Calculated properties

GaSiSb (space group P-3m1) was studied in DFT-PBEsol, where its single-crystal elastic constant C33 equals 133.2 GPa, its single-crystal elastic constant C44 equals 33.18 GPa, its Poisson's ratio ν$_H$ in the Hill approximation equals 0.256, its empirically predicted hardness H$_V$ equals 5.288 GPa, its polycrystalline longitudinal elastic wave velocity v$_l$ equals 4.735 km/s and its polycrystalline shear wave velocity equals 2.711 km/s.
Within MACE-MPA-0 (machine-learned potential), tetragonal Ca1 Ge1 Ni1 Sn2 (space group #107) (remark: without LO-TO splitting) is found to have a top zone-centre optical mode of 244 cm^-1.